DFT results

Within DFT (r2SCAN), Co₂Ti₂Sc in P4/mbm is found to have an ε′(633 nm) of 5.7 and an imaginary part of the dielectric constant at a wavelength of 633 nm of 23. Within DFT (r2SCAN), Ga₂MnSc in Cmcm is found to have an ε′(633 nm) of -1.5 and an imaginary part of the dielectric constant at a wavelength of 633 nm of 22. Within DFT (r2SCAN), Zn₇AuAg₂ in Cm is found to have an ε′(633 nm) of -16 and an imaginary part of the dielectric constant at a wavelength of 633 nm of 21. Within DFT (r2SCAN), Ga₂Pd₃S₂ in R3̄m is found to have an ε′(633 nm) of -0.60 and an imaginary part of the dielectric constant at a wavelength of 633 nm of 9.8. Within DFT (r2SCAN), La2RuAg in P2/m is found to have an ε′(633 nm) of -2.7 and an imaginary part of the dielectric constant at a wavelength of 633 nm of 27. hexagonal Ni₂Si was studied in DFT (r2SCAN), where its ε′(633 nm) equals -2.5 and its imaginary part of the dielectric constant at a wavelength of 633 nm equals 14. VCo5 in Cmmm was studied in DFT (r2SCAN), where its ε′(633 nm) equals -0.24 and its imaginary part of the dielectric constant at a wavelength of 633 nm equals 31. Within DFT (r2SCAN), Ta2Nb5Ni6 in R-3m is found to have an ε′(633 nm) of -2.9 and an imaginary part of the dielectric constant at a wavelength of 633 nm of 25. Within DFT (r2SCAN), AgNi₂Sr₂ in Immm is found to have an ε′(633 nm) of -1.4 and an imaginary part of the dielectric constant at a wavelength of 633 nm of 16. Pd2Pt4Bi in C2/m was studied in DFT (r2SCAN), where its ε′(633 nm) equals -11 and its imaginary part of the dielectric constant at a wavelength of 633 nm equals 25. Zn₄AgCa₂Ge₃ in P4̄m2 was studied in DFT (r2SCAN), where its ε′(633 nm) equals 5.6 and its imaginary part of the dielectric constant at a wavelength of 633 nm equals 17. Within DFT (r2SCAN), AgCu₃Y₄ in Pmmm is found to have an ε′(633 nm) of -3.1 and an imaginary part of the dielectric constant at a wavelength of 633 nm of 5.7. Within DFT (r2SCAN), W₅Nb₁₁ in Pm3̄m is found to have an ε′(633 nm) of -2.7 and an imaginary part of the dielectric constant at a wavelength of 633 nm of 21. Within DFT (r2SCAN), Ti2GaC in R-3m is found to have an ε′(633 nm) of 4.7 and an imaginary part of the dielectric constant at a wavelength of 633 nm of 24. NbNiZn in P-62m was studied in DFT (r2SCAN), where its ε′(633 nm) equals 2.7 and its imaginary part of the dielectric constant at a wavelength of 633 nm equals 28. LaAl2C2 in P-3m1 was studied in DFT (r2SCAN), where its ε′(633 nm) equals 7.3 and its imaginary part of the dielectric constant at a wavelength of 633 nm equals 5.5. Within DFT (r2SCAN), PdNi₂Y₃ in P4/mmm is found to have an ε′(633 nm) of -3.2 and an imaginary part of the dielectric constant at a wavelength of 633 nm of 10. Within DFT (r2SCAN), ZrScGe₂ in Amm2 is found to have an ε′(633 nm) of 6.4 and an imaginary part of the dielectric constant at a wavelength of 633 nm of 18. Within DFT (r2SCAN), Ni₅B₂P in I4/mcm is found to have an ε′(633 nm) of -3.2 and an imaginary part of the dielectric constant at a wavelength of 633 nm of 16. Within DFT (r2SCAN), Ir₄HfScSi₂ in Amm2 is found to have an ε′(633 nm) of 7.6 and an imaginary part of the dielectric constant at a wavelength of 633 nm of 15. Ga₂Zn₆Au in Immm was studied in DFT (r2SCAN), where its ε′(633 nm) equals -17 and its imaginary part of the dielectric constant at a wavelength of 633 nm equals 15. Within DFT (r2SCAN), ZrAu2Al2 in P4/nmm is found to have an ε′(633 nm) of 3.3 and an imaginary part of the dielectric constant at a wavelength of 633 nm of 16. Within DFT (r2SCAN), Au₆Ag₆Ba in Immm is found to have an ε′(633 nm) of -14 and an imaginary part of the dielectric constant at a wavelength of 633 nm of 11. Sc8As3Te4S in R-3m was studied in DFT (r2SCAN), where its ε′(633 nm) equals 4.3 and its imaginary part of the dielectric constant at a wavelength of 633 nm equals 8.4.